First-principles data

Within HSE06, Li on Al's site in alpha-Al2O3 (space group R-3c) (charge -1, spin 1/2, about C1 symmetry, nucleus: O with 4 Al at 1.87 to 2.01 Å, 2.49 Å from the atom with the most spin) is found to have a spin-up minus spin-down p occupation in the atom's PAW sphere of 0.099 electrons.

a Ga dangling bond with three N back-bonds plus an added O atom near the interface between Si3N4 and the polar faces of GaN (0.6 Å into the GaN from interface 1, the Ga face, (0001), of GaN against Si3N4) was studied in HSE06 (remark: one site in one model; the site was built around H, so may be tight; a lower structure may be missing; the passivant also bonds to other atoms; not checked against measurements), where its reaction energy ΔE of passivation by atom exchange with O2 molecules, for a Fermi level in the middle of the GaN band gap (ΔE < 0 if exothermic) equals -2.68 eV and its passivation reaction energy (negative if exothermic) from H2O, releasing H2 (Fermi level at mid-gap of GaN) equals -0.07 eV.